Simulation summary

[HSE06 on r2SCAN geometries] GaN (P63mc) with Cd on 6.25% of the Ga sites (2.7×10²¹ cm⁻³), periodic array of neutral dopants, at the undoped r2SCAN lattice, no spin-orbit coupling (remark: not checked against measurements; unreliable, as the coarse k-mesh may polarize the carriers falsely; its carriers are neither clearly free nor bound): spin splitting of the conduction band edge (minority minus majority) = 0.038 eV